Computed values

DFT (r2SCAN) gives the (10-14) surface of Li3GeS2 (R-3m) a surface energy of 0.53 J/m2.